Within r2SCAN+rVV10, the band of the bend of CH bonded to two C and Hf (mixed with the C-C stretch of CH bonded to two C and Hf; the 4th highest in wavenumber of 6 such; 2 modes per cell) at the reacting site after the step O-Hf(C5H5)(NMe2)2* → O-HfH(C5H5)(NMe2)* + MeN=CH2 (earlier: HfCp(NMe2)3 binds at O-H and loses NMe2 as HNMe2) on OH-terminated α-cristobalite SiO2(101) with 4.9 single Si-OH groups per nm² (cell area 1.6 nm²) (remark: not checked against measurements; the product may have lower forms) is found to have an infrared intensity per cell for polarization perpendicular to the surface of 1.7 km/mol. Within PBEsol, the band of the Si-P stretch of PH2 bonded to Si (mixed with the motion of the slab's own bonds; one mode per cell) at the reacting site after the step PH3(g) → PH2* + H* (at an adatom and the nearest rest atom (bare Si and bare Si)) on clean Si(111)-2×2 with adatoms (1.5 nm² cell) (remark: not checked against measurements; the product may have lower forms) is found to have an infrared intensity per cell for polarization perpendicular to the surface of 1.2 km/mol. The band of the symmetric N-H stretch of weakly hydrogen-bonded NH2 bonded to Si (one mode per cell) at the reacting site before the step N-H* + SiH2I2 → N-SiH2I* + HI on (0001) face of beta-Si3N4 carrying 6.0 NH2 sites and 6.0 NH sites per nm² (cell area 1.5 nm²) was studied in PBEsol (remark: not checked against measurements; rough, from few k-points), where its IR intensity per cell summed over both in-plane directions equals 230 km/mol.